DFT results

Q: What does DFT-r2SCAN give for AlCuSm (No. 189)?
A: The shear modulus is 37 GPa and the Young's modulus is 97 GPa.

Task: estimate the DFT-r2SCAN result for CuIn2AsS2 (I-4m2).
Answer: shear modulus 27 GPa and Young's modulus 70 GPa

Q: What does DFT-r2SCAN give for ZnCo2Hf2 (No. 71)?
A: The shear modulus is 59 GPa and the Young's modulus is 157 GPa.

Task: estimate the DFT-r2SCAN result for HfLaSbO6 (No. 149).
Answer: shear modulus 57 GPa and Young's modulus 151 GPa

Q: What does r2SCAN+rVV10 give for Ir2OsTe8 (P-1)?
A: The shear modulus is 64 GPa and the Young's modulus is 154 GPa.

Q: What does DFT-r2SCAN give for Au3Pd2 (No. 63)?
A: The shear modulus is 40 GPa and the Young's modulus is 110 GPa.

Q: What does DFT-r2SCAN give for Rb2SeCl4 (No. 123)?
A: The shear modulus is 7 GPa and the Young's modulus is 18 GPa.

Q: What does r2SCAN+U give for Fe4Ti2O9 (P1)?
A: The shear modulus is 63 GPa and the Young's modulus is 170 GPa.

Q: What does DFT-r2SCAN give for In5Co2Zr2Hf2 (No. 55)?
A: The shear modulus is 47 GPa and the Young's modulus is 122 GPa.

Q: What does DFT-r2SCAN give for VTi2ScC3N (No. 38)?
A: The shear modulus is 194 GPa and the Young's modulus is 464 GPa.

Q: What does r2SCAN+rVV10 give for Bi3SbS6 (No. 11)?
A: The shear modulus is 12 GPa and the Young's modulus is 31 GPa.

Task: estimate the r2SCAN+rVV10 result for Zr6ON2 (No. 162).
Answer: shear modulus 95 GPa and Young's modulus 241 GPa

Task: estimate the DFT-r2SCAN result for Cu2BaO2 (No. 141).
Answer: shear modulus 23 GPa and Young's modulus 62 GPa

Q: What does r2SCAN+rVV10 give for Re3TlSe4Cl2 (No. 2)?
A: The shear modulus is 16 GPa and the Young's modulus is 42 GPa.

Task: estimate the DFT-r2SCAN result for Cu3Rh (No. 139).
Answer: shear modulus 55 GPa and Young's modulus 149 GPa

Task: estimate the DFT-PBEsol result for Bi2Ti2SrO (No. 123).
Answer: shear modulus 15 GPa and Young's modulus 43 GPa

Q: What does r2SCAN+rVV10 give for Pt7Mn (No. 225)?
A: The shear modulus is 77 GPa and the Young's modulus is 211 GPa.

Q: What does DFT-r2SCAN give for RhZr (No. 63)?
A: The shear modulus is 56 GPa and the Young's modulus is 152 GPa.

Task: estimate the DFT-r2SCAN result for Th3Sn2N2 (C2/m).
Answer: shear modulus 44 GPa and Young's modulus 113 GPa

Q: What does r2SCAN+rVV10 give for ilmenite SnTiO3?
A: The shear modulus is 30 GPa and the Young's modulus is 73 GPa.

Task: estimate the DFT-r2SCAN result for Zr4YbSr23O32 (No. 65).
Answer: shear modulus 59 GPa and Young's modulus 146 GPa

Q: What does r2SCAN+rVV10 give for Rb3TlAu6Se5 (P31m)?
A: The shear modulus is 7 GPa and the Young's modulus is 18 GPa.

Task: estimate the DFT-r2SCAN result for Nb3As (Pm-3n).
Answer: shear modulus 92 GPa and Young's modulus 238 GPa

Task: estimate the DFT-r2SCAN result for Pt3PdNi4 (No. 99).
Answer: shear modulus 93 GPa and Young's modulus 245 GPa

Task: estimate the r2SCAN+U result for MnP2O7 (No. 176).
Answer: shear modulus 59 GPa and Young's modulus 143 GPa

Q: What does DFT-PBEsol give for cubic Laves phase Ir2Y?
A: The shear modulus is 97 GPa and the Young's modulus is 252 GPa.

Task: estimate the r2SCAN+rVV10 result for CdYRbS3 (No. 63).
Answer: shear modulus 19 GPa and Young's modulus 47 GPa

Q: What does DFT-r2SCAN give for ScNiSn (Pnma)?
A: The shear modulus is 44 GPa and the Young's modulus is 115 GPa.

Q: What does DFT-r2SCAN give for V2TiN (No. 139)?
A: The shear modulus is 128 GPa and the Young's modulus is 324 GPa.

Task: estimate the r2SCAN+rVV10 result for SnGeSe2 (No. 26).
Answer: shear modulus 21 GPa and Young's modulus 50 GPa

Q: What does r2SCAN+rVV10 give for HfSe5 (No. 63)?
A: The shear modulus is 15 GPa and the Young's modulus is 40 GPa.

Task: estimate the DFT-r2SCAN result for Ti2Ga (P63/mmc).
Answer: shear modulus 71 GPa and Young's modulus 178 GPa